Calculated properties

SnBi₂Sb₂Se₄ [P3̄m1, #164]; optB86b-vdW; volume: 29.1 Å³/atom
Ti₂Sc₄MgCu₄S₁₂ [R3̄m, #166]; r2SCAN meta-GGA; volume: 18.3 Å³/atom
Mn2Pd5Au5 [C2/m]; r2SCAN meta-GGA; volume: 15.9 Å³/atom
WAu₂SiTe₅ [P1̄, #2]; r2SCAN+rVV10; volume: 28.1 Å³/atom